Formula, Symmetry, Functional, Result
AgTeO4, No. 66, r2SCAN, DOS effective mass m_d* of the conduction band 4.8 m_0; effective density of states in the conduction band at 300 K 2.6e+20 cm^-3; CB1–CB2 separation within the CBM spin channel 2.13 eV; hole effective mass 2.4 m_0; DOS effective mass m*_DOS (holes) 3.8 m_0; valence-band effective DOS at 300 K 1.9e+20 cm^-3
Fr2NaHoBr6, No. 225, r²SCAN+rVV10, DOS effective mass m_d* of the conduction band 4.1 m_0; effective density of states in the conduction band at 300 K 2.1e+20 cm^-3; energy difference between the first and second conduction bands 0.00 eV; hole effective mass 1.9 m_0; DOS effective mass m*_DOS (holes) 7.3 m_0; valence-band effective DOS at 300 K 5e+20 cm^-3
LaNb3O9, No. 5, r2SCAN, DOS effective mass m_d* of the conduction band 1.7 m_0; effective density of states in the conduction band at 300 K 5.4e+19 cm^-3; energy difference between the first and second conduction bands 0.07 eV; hole effective mass 2.6 m_0; DOS effective mass m*_DOS (holes) 6.8 m_0; valence-band effective DOS at 300 K 4.5e+20 cm^-3
RbCuPaS3, No. 63, r²SCAN+rVV10, DOS effective mass m_d* of the conduction band 9.1 m_0; effective density of states in the conduction band at 300 K 6.9e+20 cm^-3; CB1–CB2 separation within the CBM spin channel 0.00 eV; hole effective mass 39 m_0; DOS effective mass m*_DOS (holes) 22 m_0; valence-band effective DOS at 300 K 2.6e+21 cm^-3
chalcopyrite LiInSe2, I-42d, r²SCAN+rVV10, DOS effective mass m_d* of the conduction band 0.25 m_0; effective density of states in the conduction band at 300 K 3.1e+18 cm^-3; energy difference between the first and second conduction bands 1.27 eV; hole effective mass 0.93 m_0; DOS effective mass m*_DOS (holes) 1.2 m_0; valence-band effective DOS at 300 K 3.4e+19 cm^-3
Ce5Y2O13, No. 160, r2SCAN, DOS effective mass m_d* of the conduction band 13 m_0; effective density of states in the conduction band at 300 K 1.2e+21 cm^-3; energy difference between the first and second conduction bands 0.01 eV; hole effective mass 7.2 m_0; DOS effective mass m*_DOS (holes) 17 m_0; valence-band effective DOS at 300 K 1.8e+21 cm^-3
LaGaOS2, No. 57, r2SCAN, DOS effective mass m_d* of the conduction band 0.94 m_0; effective density of states in the conduction band at 300 K 2.3e+19 cm^-3; energy difference between the first and second conduction bands 0.37 eV; hole effective mass 1.5 m_0; DOS effective mass m*_DOS (holes) 3.0 m_0; valence-band effective DOS at 300 K 1.3e+20 cm^-3
Y2O3, No. 11, r2SCAN, DOS effective mass m_d* of the conduction band 1.5 m_0; effective density of states in the conduction band at 300 K 4.5e+19 cm^-3; energy difference between the first and second conduction bands 0.10 eV; hole effective mass 4.9 m_0; DOS effective mass m*_DOS (holes) 3.8 m_0; valence-band effective DOS at 300 K 1.9e+20 cm^-3